Simulation summary

## ZnTe (P63/mmc), started as NiAs type
GGA-PBEsol results
density: 7.065 g/cm³
average nearest-neighbor distance: 2.831 Å
unit-cell edge length a: 3.987 Å
lattice parameter c: 6.590 Å
d_min(Zn–any atom): 2.831 Å
measured: ZnTe (F-43m): density = 5.636 g/cm³ (300 K)

## CuMoFe2Pt4 (P4/mmm), -0.75% biaxial strain in the (001) plane
r²SCAN results
net magnetic moment μ: 0.9 Bohr magnetons per atom

## triclinic C6H5BrN2 (#2)
HSE06+D3(BJ) results
remark: doubtful: the cell isn't fully relaxed
average electron effective mass: 8.10 m₀

## Ca6Al2O (Fm-3m), on the lattice of Ca6In2O
HSE results
calculated band gap: 0.0 eV